{"formula": "W6RuC7 (tungsten ruthenium carbide)", "sg": "P-6m2", "case": "species: Ni, start: crystal", "xc": "DFT-PBEsol", "remark": "the crystal is unstable", "energy released upon reaction with solid Ni [eV per Ni atom]": 0.11}
{"formula": "TaW3C4 (tantalum tungsten carbide)", "sg": "P-6m2", "xc": "DFT-r2SCAN", "remark": "the crystal is unstable", "energy released upon reaction with solid Ni [eV per Ni atom]": 2.07}